MnFe2Al in R-3m, +1% biaxial strain in the (11-20) plane | LDA | strain normal to the (11-20) plane: -0.599 %